formula  symmetry  case  method  mean density of states in a window of roughly ±0.2 eV centred on E_F [states/eV per atom]
NiCo2Ge2  P4/mbm  pressurized to 10 GPa  DFT-PBEsol  0.652
RhAg2Cu3  P3m1  -  DFT-PBEsol  0.633
Zr3IrCu2Al3  P-62m  pressurized to 12 GPa  DFT (LDA)  0.801
HgPb2SnS4  Cmmm  -  DFT-PBEsol  0.192